HISS predicts that β-NaFeO2-type ZnGeN2 has a calculated Eg (HISS) of 4.11 eV and a calculated difference between the lowest direct and fundamental band gaps (E_dir − Eg) in HISS of 0.00 eV. When it is measured, the band gap is 3.4 eV (photoluminescence).
HISS predicts that CuBe2BS4 [P-42m] has a calculated Eg (HISS) of 3.11 eV and a calculated difference between the lowest direct and fundamental band gaps (E_dir − Eg) in HISS of 0.22 eV.
HISS predicts that CdP2 [Cmc21] has a calculated Eg (HISS) of 1.72 eV and a calculated difference between the lowest direct and fundamental band gaps (E_dir − Eg) in HISS of 0.17 eV. As measured, CdP2 (phase not stated) has a band gap of 2.02 eV.
HISS predicts that BeSiO3 [Ibam] has a calculated Eg (HISS) of 8.62 eV and a calculated difference between the lowest direct and fundamental band gaps (E_dir − Eg) in HISS of 0.18 eV.
HISS predicts that ZnSi4C3N2 [I-4m2] has a calculated Eg (HISS) of 3.30 eV and a calculated difference between the lowest direct and fundamental band gaps (E_dir − Eg) in HISS of 0.07 eV.
HISS gives Cu2GaAlSe4 [P2221] a calculated Eg (HISS) of 2.23 eV and a calculated difference between the lowest direct and fundamental band gaps (E_dir − Eg) in HISS of 0.00 eV. Experimentally, CuAl0.5Ga0.5Se2 (alloy) has a band gap of 2.21 eV (single crystal, 10 K, from A exciton series, wavelength-modulated reflectivity).
HISS gives GaSi2PO2N4 [P1] a calculated Eg (HISS) of 7.03 eV and a calculated difference between the lowest direct and fundamental band gaps (E_dir − Eg) in HISS of 0.01 eV.
HISS gives As2TeS2 [P21] a calculated Eg (HISS) of 2.31 eV and a calculated difference between the lowest direct and fundamental band gaps (E_dir − Eg) in HISS of 0.10 eV.
HISS predicts that Cd4SbPBr2 [Pc] has a calculated Eg (HISS) of 1.91 eV and a calculated difference between the lowest direct and fundamental band gaps (E_dir − Eg) in HISS of 0.03 eV.
HISS gives GaAl4N5 [P3m1] a calculated Eg (HISS) of 4.16 eV and a calculated difference between the lowest direct and fundamental band gaps (E_dir − Eg) in HISS of 0.12 eV.
HISS predicts that YCu3Sc2S6 [R3] has a calculated Eg (HISS) of 2.51 eV and a calculated difference between the lowest direct and fundamental band gaps (E_dir − Eg) in HISS of 0.51 eV.
HISS predicts that Cu2BeSiS4 [I-4] has a calculated Eg (HISS) of 3.47 eV and a calculated difference between the lowest direct and fundamental band gaps (E_dir − Eg) in HISS of 0.00 eV.
HISS predicts that ZnBeGe2N4 [I-4] has a calculated Eg (HISS) of 4.72 eV and a calculated difference between the lowest direct and fundamental band gaps (E_dir − Eg) in HISS of 0.00 eV.
HISS gives Li4LuSc3C2O4 [R3m] a calculated Eg (HISS) of 1.16 eV and a calculated difference between the lowest direct and fundamental band gaps (E_dir − Eg) in HISS of 0.45 eV.
HISS predicts that GaSiCN [R3m] has a calculated Eg (HISS) of 3.70 eV and a calculated difference between the lowest direct and fundamental band gaps (E_dir − Eg) in HISS of 0.85 eV.
HISS predicts that NaSbTeO6 [P321] has a calculated Eg (HISS) of 4.37 eV and a calculated difference between the lowest direct and fundamental band gaps (E_dir − Eg) in HISS of 0.06 eV.
HISS gives Li2YScCO2 [R3m] a calculated Eg (HISS) of 1.63 eV and a calculated difference between the lowest direct and fundamental band gaps (E_dir − Eg) in HISS of 0.34 eV.
HISS gives Si2B7P7 [R3m] a calculated Eg (HISS) of 1.39 eV and a calculated difference between the lowest direct and fundamental band gaps (E_dir − Eg) in HISS of 0.00 eV.
HISS predicts that GaP3N6 [P1] has a calculated Eg (HISS) of 6.05 eV and a calculated difference between the lowest direct and fundamental band gaps (E_dir − Eg) in HISS of 0.09 eV.
HISS predicts that ZnAl3SiN5 [Cm] has a calculated Eg (HISS) of 4.22 eV and a calculated difference between the lowest direct and fundamental band gaps (E_dir − Eg) in HISS of 0.05 eV.
HISS predicts that ZnBe2N2 [R-3m] has a calculated Eg (HISS) of 2.18 eV and a calculated difference between the lowest direct and fundamental band gaps (E_dir − Eg) in HISS of 1.42 eV.
HISS gives GaAsO4 [I41md] a calculated Eg (HISS) of 3.45 eV and a calculated difference between the lowest direct and fundamental band gaps (E_dir − Eg) in HISS of 0.00 eV.
HISS predicts that Al7Si2P7 [R3m] has a calculated Eg (HISS) of 1.56 eV and a calculated difference between the lowest direct and fundamental band gaps (E_dir − Eg) in HISS of 0.00 eV.
HISS predicts that 4H-GaN has a calculated Eg (HISS) of 3.95 eV and a calculated difference between the lowest direct and fundamental band gaps (E_dir − Eg) in HISS of 0.00 eV. In experiments on GaN (2H, P63mc), the band gap is 3.39 eV (300 K).